DFT results

a-Ti0.64Nb0.36O2.18; r2SCAN+rVV10 (remark: a learned potential made the glass); density: 4.131 g/cm³; Young's modulus: 99.3 GPa; mean coordination of the cations: 5.67; mean bond length: 1.950 Å; formation energy: -3.11 eV/atom
a-Ge25Sb24Se28Te23; r2SCAN+rVV10 (remark: a learned potential made the glass); density: 5.349 g/cm³; Young's modulus: 24.3 GPa; mean coordination: 2.79; mean bond length: 2.661 Å; formation energy: -0.0509 eV/atom
amorphous Si62Zr22Ca16 oxynitride with 55% N; r2SCAN+rVV10 (remark: a learned potential made the glass); density: 3.547 g/cm³; Young's modulus: 137 GPa; mean coordination of the cations: 4.78; mean bond length: 1.997 Å; formation energy: -2.11 eV/atom
amorphous Sn61Si18Ga11Zn10 oxide; r2SCAN+rVV10 (remark: a learned potential made the glass); density: 5.675 g/cm³; Young's modulus: 111 GPa; mean coordination of the cations: 5.24; mean bond length: 1.982 Å; formation energy: -1.96 eV/atom
a-Ge15Te85; a learned potential; density: 5.490 g/cm³; number density: 27.70 atoms/nm³; mean coordination: 2.553
amorphous Al61Mg17B14Si8 oxide; r2SCAN+rVV10 (remark: a learned potential made the glass); density: 2.880 g/cm³; Young's modulus: 119 GPa; mean coordination of the cations: 4.33; mean bond length: 1.792 Å; formation energy: -3.06 eV/atom
a-Si0.74Al0.19B0.07O1.87; r2SCAN+rVV10 (remark: a learned potential made the glass); density: 2.231 g/cm³; Young's modulus: 65.2 GPa; mean coordination of the cations: 3.96; mean bond length: 1.631 Å; formation energy: -2.95 eV/atom
a-B0.5Si0.5O1.75; r2SCAN+rVV10 (remark: a learned potential made the glass); density: 2.016 g/cm³; Young's modulus: 35.5 GPa; mean coordination of the cations: 3.50; mean bond length: 1.511 Å; formation energy: -2.74 eV/atom
amorphous Si80B20 oxynitride with 34% N; r2SCAN+rVV10 (remark: a learned potential made the glass); density: 2.346 g/cm³; Young's modulus: 103 GPa; mean coordination of the cations: 3.76; mean bond length: 1.628 Å; formation energy: -2.14 eV/atom
a-Nb0.48La0.45Si0.07O2.015; r2SCAN+rVV10 (remark: a learned potential made the glass); density: 5.306 g/cm³; Young's modulus: 81.2 GPa; mean coordination of the cations: 6.38; mean bond length: 2.242 Å; formation energy: -3.31 eV/atom
a-Si0.76La0.24OxNy (N/(N+O) = 0.18); r2SCAN+rVV10 (remark: a learned potential made the glass); density: 3.544 g/cm³; Young's modulus: 87.9 GPa; mean coordination of the cations: 4.70; mean bond length: 1.968 Å; formation energy: -2.79 eV/atom
a-Ga0.39Sn0.39In0.22O1.695; r2SCAN+rVV10 (remark: a learned potential made the glass); density: 6.265 g/cm³; Young's modulus: 129 GPa; mean coordination of the cations: 5.33; mean bond length: 2.028 Å; formation energy: -1.85 eV/atom
a-Y0.9Al0.05Zr0.05O1.525; r2SCAN+rVV10 (remark: a learned potential made the glass); density: 5.047 g/cm³; Young's modulus: 117 GPa; mean coordination of the cations: 6.00; mean bond length: 2.260 Å; formation energy: -3.79 eV/atom
a-As27Ga5Ge6S22.3Te39.7; a learned potential; density: 4.674 g/cm³; number density: 32.78 atoms/nm³; mean coordination: 2.587
amorphous Sb25S75; r2SCAN+rVV10 (remark: a learned potential made the glass); density: 3.344 g/cm³; Young's modulus: 16.5 GPa; mean bond length: 2.364 Å; formation energy: -0.0708 eV/atom
a-Al0.4Hf0.36Ta0.24O1.92; r2SCAN+rVV10 (remark: a learned potential made the glass); density: 7.070 g/cm³; Young's modulus: 146 GPa; mean coordination of the cations: 5.61; mean bond length: 1.980 Å; formation energy: -3.35 eV/atom